Computed values

B3PW91 run on tetragonal Cu4HfTe4 in I-42m finished: calculated bandgap energy = 2.61 eV